Within r2SCAN meta-GGA, LaCoP (I41md) (on the lattice of LaRhP) is found to have a net spin moment of 0.34 μB per atom.